Task: estimate the HSE06 result for Cu2ScAlO4 [C2/m].
Answer: calculated least direct gap 3.48 eV, density 4.80 g/cm³ and energy above competing phases 54 meV/atom

Task: estimate the DFT code (PBEsol) result for SiC: 4H-SiC with 3 C, 1 P and 1 H added, and 1 Si removed, in charge state +1, structure b37409.
Answer: energy from the start 1.88 eV

Task: estimate the HSE06 result for cubic ordered Na0.25Li0.75Cl [Pm-3m].
Answer: calculated least direct gap 7.30 eV

Q: What does r²SCAN give for SmRh2Ge2 [I4/mmm]?
A: The density is 9.38 g/cm³, the energy above competing phases is -69 meV/atom and the states at Fermi level is 0.52 per eV per atom.

Q: What does r²SCAN give for tetragonal ScZrF7 [P-42_1m]?
A: The magnetic moment is 0.0 μB/atom.

Q: What does r²SCAN give for the (010) surface of BaLaSnS [Cmcm]?
A: The surface energy is 0.4 J/m2.

Task: estimate the r²SCAN result for cubic Sc3ZnO [Pm-3m].
Answer: density 4.37 g/cm³, cohesive energy 4.80 eV/atom and states at Fermi level 0.423 per eV per atom

Q: What does VASP (PBEsol with hybrid band edges) give for 10^17 cm⁻³ Ga-doped germanium grown at a temperature of 900 °C (remark: in holes, at the solubility limit)?
A: The log10 of the doping limit per cm³ is 20.67.

Q: What does r²SCAN give for tetragonal Ti2IrCuSn2 [I-42d]?
A: The density is 8.66 g/cm³, the energy above competing phases is -51 meV/atom and the cohesive energy is 5.02 eV/atom.

Q: What does our DFT code (r2SCAN) give for 820 °C-grown Ge_(1−x)Si_x:Ga (x = 50%, Ga concentration 10^19.8 cm⁻³) (remark: an upper limit)?
A: The log10 of the compensating charge per cm³ is 12.

Task: estimate the r²SCAN result for the (100) surface of cubic PtSiS [P2_13].
Answer: surface energy 1.3 J/m2

Q: What does r²SCAN give for the (100) surface of ScRhGe [Pnma]?
A: The surface energy is 1.8 J/m2.

Q: What does our DFT code (PBEsol) give for HfO2: the (−111) surface of monoclinic HfO2 with 1 O and 4 H added, structure 3f4ec0?
A: The energy from the start is -2.29 eV.

Q: What does HSE06 give for orthorhombic Li2SnPoO6 [Pnn2]?
A: The calculated band gap is 2.7 eV.

Q: What does our DFT code (LDA) give for TiC/1.9 nm HfO2/0.7 nm SiO2 (O plane: 3 N, contact plane: 2 Al + 2 Ga)?
A: The threshold voltage is 0.780 V, the log10 of the gate leakage is -8.14 A/cm², the effective work function is 4.99 eV and the work of separation is 5.85 J/m².

Q: What does r²SCAN give for tetragonal RhPb2 [I4/mcm]?
A: The calculated band gap is 0.0 eV.
Measurements on RhPb2 (I4/mcm) find a band gap of 0 eV (C16, a metal, no gap).